Q: What does r²SCAN give for monoclinic BaTeS₂O₈ (C2/m)?
A: The energy separation between the two highest valence bands is 1.81 eV.